Formula	System	Functional	Remark	Electronic energy change of the reaction, ΔE [eV]	Reaction free energy at 200 °C with each gas at 1 bar [eV]	Reaction free energy at 300 °C with each gas at 1 bar [eV]	Reaction free energy at 400 °C with each gas at 1 bar [eV]
the reaction Sc(Me-amd)3(g) + 3 AlH3(N(CH3)3)(g) → Al3Sc(s) + 3 N(CH3)3(g) + 3 CH3CHNCH3(g) + 3 HCN(g) + 6 H2(g)	Me-amd: N,N'-dimethylacetamidinate	optB88-vdW//rev-vdW-DF2	this method missed its lab check, putting depositions too far uphill	8.76	0.78	-0.69	-2.15